Within GGA-PBE, Be2SeTe (Cm) is found to have an energy relative to the composition-weighted average of BeSe and BeTe in their F-43m forms of 27.88 meV atom⁻¹.